Calculated properties

When interstitial H near the interface of amorphous Al2O3 on amorphous InGaZn4O7 (1.5 Å into the amorphous Al2O3 from interface 2, bonded to 1 O at charge +1, bonded to 2 In at charge -1, Fermi level at the VBM of amorphous InGaZn4O7, against H2 molecules) is calculated with r²SCAN (remark: one site in one model; not checked against measurements), the formation energy (charge +1) is -1.77 eV.

When one H2O molecule in amorphous Ta3N5 (at one cell's lowest site, centred 2.25 Å from the nearest atom of the undisturbed glass, closest contact H to N 1.71 Å, at rest) is calculated with r²SCAN+rVV10 (remark: a learned potential made the glass; for the intact gas, which may also react with the glass), the harmonic wavenumber of the guest with the glass held still (7th highest mode) is 380 cm-1, the harmonic wavenumber of the guest with the glass held still (8th highest mode) is 270 cm-1 and the harmonic wavenumber of the guest with the glass held still (9th highest mode) is 210 cm-1.

When the gas-phase reaction YCp3(NHMe2) → YCp3 + HNMe2 is calculated with CCSD(T)//PBE0-D3(BJ) (remark: not checked against measurements), the bond dissociation enthalpy at 298 K is 80.5 kJ/mol.

When NH2 on Br/Mo(110) at an Br precoverage of 6.2 atoms/nm² (1.12 nm² cell) is calculated with rev-vdW-DF2, the shortest bond from adsorbate N to surface Mo is 2.14 Å and the longest N-H bond length within the adsorbate is 1.03 Å.

We ran scalar-relativistic r²SCAN on a neutral Nb atom interacting with a neutral Ta atom in vacuum (lowest electronic state found, the interaction energy over the bare nuclei's repulsion) (remark: not checked against measurements; lacks spin-orbit coupling, which matters here) and found that its screening function (1.8 Å apart) is -6.18e-05 and its screening function (2 Å apart) is -0.000171.

We ran LAK on r²SCAN geometries on an O atom (bonded to 2 In and 2 Ga; 3.37 Å from the defect) at an O vacancy holding one H (charge -1; as H on metal; the missing O was bonded to 2 In and 2 Ga; nearest metals In at 1.5 Å, Zn at 1.7 Å, In at 2.3 Å, Ga at 2.8 Å and Ga at 3.7 Å) in a-InGaZnO (In:Ga:Zn = 4:2:3) (remark: such values missed their lab check; a learned potential made the glass; metals trap two of the electrons, and in HSE06 such forms are almost never as stable as charge +1) and found that its quadrupole coupling C_Q of ¹⁷O is 2.55 MHz.

We ran r²SCAN on a Ga atom (neighbours O at 1.87, 1.92, 1.92 and 1.92 Å; nearest metal Ga at 2.77 Å; 1.81 Å from the defect) at an O vacancy (charge +1; the missing O was bonded to 3 Ga; nearest metals Ga at 1.5 Å, Ga at 1.8 Å, Ga at 2.3 Å, Ga at 3.2 Å and Ga at 3.3 Å) in amorphous Ga2O3 (remark: not checked against measurements; a learned potential made the glass; this method's Ga and In couplings were 30 to 70% too small in two measured radicals; the isotropic part lacks core polarization; this form is never the stable one in HSE06) and found that its isotropic ⁶⁹Ga hyperfine coupling is 758 MHz, its principal ⁶⁹Ga hyperfine value (smallest in size) is 707 MHz, its principal ⁶⁹Ga hyperfine value (middle in size) is 711 MHz and its principal ⁶⁹Ga hyperfine value (largest in size) is 855 MHz.

We ran HSE on α-ThSi2-type lanthanum digermanide (r2SCAN structure) and found that its product ρλ of resistivity and mean free path (constant mean free path, along a) is 20.7 ×10⁻¹⁶ Ω m², its product ρλ of resistivity and mean free path (constant mean free path, along c) is 15.6 ×10⁻¹⁶ Ω m² and its product ρλ of resistivity and mean free path (constant mean free path, from the conductivity's mean over directions) is 18.7 ×10⁻¹⁶ Ω m².